Computed values

1. Cl2F2InRb in P4/mmm, at the lattice parameters of CsInF2Cl2: TM median optical transition energy 10.00 eV